First-principles data

MgBeO2 (space group Cmc21) by DFT-HSE06 → formation energy -2.71 eV/atom
infinite-layer CaCuO2 by DFT-HSE06 → formation energy -1.84 eV/atom
KGdZnS3 (space group Cmcm) by DFT-PBE → formation energy -1.52 eV/atom
Li3Pd (space group Fm-3m) by DFT-r2SCAN → formation energy -0.26 eV/atom